Mg8InSn4 (Pm-3m) | r2SCAN meta-GGA | interband ε2 (0.5 eV): 19 | interband ε2 (0.75 eV): 25 | interband ε2 (1 eV): 18 | interband ε2 (1.25 eV): 14 | interband ε2 (1.5 eV): 15 | interband ε2 (2 eV): 32
Ca5YPd6 (Cmmm) | r2SCAN meta-GGA | width of hyperbolic range: 0.00 eV | mean interband ε2 from 800 to 2500 nm: 40
Fe6IrSi (P4/mmm) | r2SCAN meta-GGA | resistivity times mean free path along worst axis: 9.83 ×10⁻¹⁶ Ω m² | spin polarisation of current: 56 %
Sc4BiPTe2 (P2/m) | r2SCAN meta-GGA | nearest neighbours (Sc–P): 2.64 Å | nearest neighbours (Sc–Bi): 2.89 Å | nearest neighbours (Sc–Te): 2.91 Å
GdCo3B2 (P6/mmm) | r2SCAN meta-GGA | computed band gap: 0.00 eV
Rh4ZnB3 (Pmmm) | r2SCAN meta-GGA | plasma frequency: 4.80 eV | rms Fermi velocity: 6.01 ×10⁵ m/s | resistivity times mean free path: 13.5 ×10⁻¹⁶ Ω m² | lowest plasma frequency: 3.56 eV | highest plasma frequency: 5.65 eV | resistivity times mean free path along best axis: 9.60 ×10⁻¹⁶ Ω m²
Sc4PdGa3 (P4/mmm) | r2SCAN meta-GGA | formation energy: -0.71 eV per atom
CaCuHg2F8 (P-1) | r2SCAN+U | sizes of spin moments (with spin-orbit coupling, Cu): 0.79 μB | net spin moment (with spin-orbit coupling): 1.00 μB per formula unit